Simulation summary

Within PET-OMat-S (machine-learned potential), Al3GaP3Sb (Amm2) is found to have a volume per atom of 22.9 Å³ per atom. Within DFT-r2SCAN, barium tungsten sulfide (BaW2S6) (C2/m) is found to have a volume per atom of 25.3 Å³ per atom.